Computed values

LaCuSi [P63/mmc] by hybrid DFT (HSE06) => calculated bandgap energy 0.00 eV
Ga3InP4 [No. 156] by GFN1-xTB (tight binding) (remark: without LO-TO splitting) => maximum zone-center phonon frequency (no LO-TO splitting) 364 cm-1
SnZrBr8 [No. 3] by rVV10 => calculated bandgap energy 1.19 eV
Al3Ni4Nb2Ge3 [No. 139] by hybrid DFT (HSE06) => mean density of states in a window of roughly ±0.4 eV centred on E_F 0.213 states/eV per atom
Mg3BaS4 [No. 194] by hybrid DFT (HSE06) => calculated bandgap energy 2.81 eV
W2Ga [I4/mcm] by DFT (PBEsol) => mean density of states in a window of roughly ±0.2 eV centred on E_F 0.669 states/eV per atom
NbAg2AsO6 [No. 2] by DFT (PBEsol) => ΔE_f -1.39 eV atom⁻¹
Ga3InSc2N6 [No. 164] by PET-OMAD-S+D3(BJ) (machine-learned potential) => lowest ω_opt(Γ) (< 0 if imaginary) 76.95 cm-1, directionally averaged lattice thermal conductivity κ_L at 300 K 7.782 W/mK, phonon thermal conductivity perpendicular to the c-axis at 300 K 8.290 W/mK, c-axis phonon thermal conductivity κ_ph at T = 300 K 6.767 W/mK, average lattice thermal conductivity of the isotopically pure crystal at 300 K 7.812 W/mK
SrGe2S3 [No. 164] by DFT (r2SCAN) => atomic volume 22.5 Å³ per atom
Mg2GeO4 [Imma], -1% uniaxial strain along [001] by GAM => energy relative to the unstrained structure 0.681 meV atom⁻¹, uniaxial stress (+ tensile, − compressive) -1.715 GPa
RhNi3 [I4/mmm] by DFT (PBEsol) (remark: without LO-TO splitting) => maximum zone-center phonon frequency (no LO-TO splitting) 274 cm-1
WLuO4 [No. 13], biaxially strained by +0.8% in the (010) plane by MACE-MPA-0 (machine-learned potential) (remark: without LO-TO splitting) => maximum zone-center phonon frequency (no LO-TO splitting) 697 cm-1